Calculated properties

alpha-Al2O3 in R-3c, interstitial N, charge +2, spin 1/2, about C1 symmetry, nucleus: O with 4 Al at 1.87 to 2.00 Å, 2.32 Å from the atom with the most spin; HSE06 (remark: a lower, rearranged state exists); a_iso(¹⁷O) -13.4 MHz; anisotropic ¹⁷O hyperfine coupling constant b (A∥ = a + 2b) -9.23 MHz; ¹⁷O NQCC 2.47 MHz; η 0.10; integrated spin magnetization in the atom's Voronoi volume 0.049 electrons; local s-channel spin population (PAW-sphere projection) 0.002 electrons
low quartz (silica), Fe_Si, charge -1, spin 5/2, about C2 symmetry, nucleus: O with 2 Si at 1.61 to 1.63 Å, 4.31 Å from the atom with the most spin, mean of 2 alike; r2SCAN on HSE06 geometries (remark: in a test radical the isotropic part was over 25% off the all-electron value); a_iso(¹⁷O) -0.49 MHz; anisotropic ¹⁷O hyperfine coupling constant b (A∥ = a + 2b) -0.30 MHz